DFT results

crystal; case; functional; remark; result
a-InGaZnO₄; "Ga atom (bonded to 4 O; 3.97 Å from the defect) at interstitial H (charge +1; as a hydroxyl; nearest metals Zn at 2.5 Å, Ga at 2.5 Å, In at 2.6 Å, Zn at 2.6 Å and In at 2.9 Å)"; HSE06 on r2SCAN geometries; "such values missed their lab check; a learned potential made the glass; includes a lasting rearrangement of the glass"; quadrupole interaction constant C_Q of the ⁷¹Ga nucleus -19.4 MHz
a-SiO₂ (4.1 OH/nm²); "C atom (in a molecule with no bond to the surface; bonded to 2 C and N) of intact adsorbed aniline, adsorbed at an areal density of 0.69/nm²"; r2SCAN on r2SCAN+rVV10 geometries; "one small patch, and a learned potential made the glass; the surface is metastable, as it has a lower form"; "C Bader charge (ground state) 0.24 e; Bader charge on C in the core-hole state, including the charge of the hole -0.85 e; core-hole-induced increase in the adsorbate's Bader electron count (overestimates CT) 0.08"